First-principles data

* polar orthorhombic (Pca21) ZrO2 with Y on 6.25% of the cation sites and V on 6.25% of the cation sites, stress-free, one quasi-random Zr28Y2V2O64 cell, uniform polarization reversal with oxygen crossing the cation planes, through Pbcm: r2SCAN+rVV10 mean anion–cation relative displacement 0.841 angstrom, anion effective charge Z_eff averaged over its displacement -2.03 e
* polar o-Hf0.5Zr0.5O2 co-doped with cation-site Al (6.25%) and anion-site F (3.12%), stress-free, single Hf15Zr15Al2O62F2 special quasirandom structure, collective polarization reversal through the Pbcm intermediate with oxygen crossing the cation planes: r2SCAN+rVV10 mean anion–cation relative displacement 0.762 angstrom, anion effective charge Z_eff averaged over its displacement -1.96 e
* polar orthorhombic Hf0.5Zr0.5O2 (space group 29) with cation-site Be at 3.12% and compensating O vacancies on 1.56% of the O sublattice, (001) film, 0% biaxial strain, Zr16Hf15BeO63 SQS cell, homogeneous polarization switching with polar and spacer layers interchanged: r2SCAN+rVV10 mean anion–cation relative displacement 0.503 angstrom, anion effective charge Z_eff averaged over its displacement -2.02 e
* Pca2₁ Hf0.75Zr0.25O2 with 3.12% Ge on the cation sites, mechanically free, single SQS configuration Hf23Zr8GeO64, uniform polarization flip, spacer layers turn polar and polar layers turn into spacers: r2SCAN+rVV10 mean anion–cation relative displacement 0.532 angstrom, anion effective charge Z_eff averaged over its displacement -1.94 e
* polar orthorhombic HfO2 (space group 29) with cation-site In at 6.25% and compensating O vacancies on 1.56% of the O sublattice, (001) film, 0% biaxial strain, Hf30In2O63 SQS cell, homogeneous polarization switching with polar and spacer layers interchanged: r2SCAN+rVV10 mean anion–cation relative displacement 0.546 angstrom, anion effective charge Z_eff averaged over its displacement -1.94 e
* polar orthorhombic Hf0.5Zr0.5O2 (space group 29) with cation-site Ba at 6.25% and compensating O vacancies on 3.12% of the O sublattice, (001) epitaxial film, biaxial strain of 0%, alloy modelled by one Hf15Zr15Ba2O62 SQS, spatially uniform switching by oxygen transit through the metal planes, via Pbcm: r2SCAN+rVV10 mean anion–cation relative displacement 0.646 angstrom, anion effective charge Z_eff averaged over its displacement -2.04 e
* Pca2_1 Hf0.5Zr0.5O2:Si with 6.25% Si on the cation sublattice and 1.56% uncompensated O vacancies on the O sublattice, stress-free, single Hf15Zr15Si2O63 special quasirandom structure, collective polarization reversal through the Pbcm intermediate with oxygen crossing the cation planes: r2SCAN+rVV10 mean anion–cation relative displacement 0.845 angstrom, anion effective charge Z_eff averaged over its displacement -2.10 e
* polar Pca2₁ ZrO2 with cation-site fractions of 6.25% Sr and 6.25% W, stress-free, single Zr28Sr2W2O64 special quasirandom structure, collective polarization reversal through the Pbcm intermediate with oxygen crossing the cation planes: r2SCAN+rVV10 mean anion–cation relative displacement 0.724 angstrom, anion effective charge Z_eff averaged over its displacement -2.01 e
* polar orthorhombic (Pca21) Hf0.5Zr0.5O2 with Sc on 6.25% of the cation sites and W on 3.12% of the cation sites, stress-free, one quasi-random Zr15Hf14Sc2WO64 cell, uniform polarization reversal through the tetragonal structure: r2SCAN+rVV10 mean anion–cation relative displacement 0.569 angstrom, anion effective charge Z_eff averaged over its displacement -1.96 e
* wurtzite-type GaN with magnesium substituted on 8.33% and titanium on 8.33% of the cation sites, (0001) film, 0% biaxial strain, Ga40Mg4Ti4N48 SQS cell, homogeneous polarization switching via the h-BN-like structure: r2SCAN+rVV10 mean anion–cation relative displacement 1.252 angstrom, anion effective charge Z_eff averaged over its displacement -3.00 e
* polar orthorhombic Hf0.25Zr0.75O2 (space group 29) with cation-site Gd at 6.25% and compensating O vacancies on 1.56% of the O sublattice, mechanically free, single SQS configuration Zr23Hf7Gd2O63, uniform polarization flip, spacer layers turn polar and polar layers turn into spacers: r2SCAN+rVV10 mean anion–cation relative displacement 0.528 angstrom, anion effective charge Z_eff averaged over its displacement -1.96 e
* polar orthorhombic (Pca21) HfO2 with Be on 3.12% of the cation sites and compensating vacancies on 1.56% of the O sites, (111) film at +2% biaxial strain, one quasi-random Hf31BeO63 cell, uniform polarization reversal with the polar and spacer layers swapping roles: r2SCAN+rVV10 mean anion–cation relative displacement 0.448 angstrom, anion effective charge Z_eff averaged over its displacement -1.98 e
* polar orthorhombic (Pca21) HfO2 with Sc on 12.5% of the cation sites and compensating vacancies on 3.12% of the O sites, (111) film at -2% biaxial strain, one quasi-random Hf28Sc4O62 cell, uniform polarization reversal through the tetragonal structure: r2SCAN+rVV10 (remark: includes an atom's hop to another site; the tetragonal structure is distorted) mean anion–cation relative displacement 0.552 angstrom, anion effective charge Z_eff averaged over its displacement -1.98 e
* polar orthorhombic HfO2 (space group 29) with cation-site Sc at 6.25% and compensating O vacancies on 1.56% of the O sublattice, (111) epitaxial film, biaxial strain of +2%, alloy modelled by one Hf30Sc2O63 SQS, spatially uniform switching by oxygen transit through the metal planes, via Pbcm: r2SCAN+rVV10 mean anion–cation relative displacement 0.747 angstrom, anion effective charge Z_eff averaged over its displacement -2.03 e
* polar Pca2₁ HfO2 with cation-site fractions of 6.25% Mg and 6.25% Mo, stress-free, one Hf28Mg2Mo2O64 SQS, homogeneous ferroelectric reversal along the tetragonal-mediated path: r2SCAN+rVV10 (remark: the tetragonal structure is distorted) mean anion–cation relative displacement 0.558 angstrom, anion effective charge Z_eff averaged over its displacement -1.98 e
* ZrO2, polar orthorhombic phase (Pca21), 0% biaxially strained (011) film, homogeneous polarization reversal, O ions traversing the metal planes, Pbcm path: r2SCAN+rVV10 mean anion–cation relative displacement 0.694 angstrom, anion effective charge Z_eff averaged over its displacement -2.02 e